Simulation summary

GaAl2N3 in P-3m1, +2.4% shear strain between [0001] and [1-100]
functional: r²SCAN
average nearest-neighbor distance: 2.019 angstrom
shortest Al nearest-neighbour distance: 2.010 angstrom
distance from Al to its farthest first-shell neighbor: 2.048 angstrom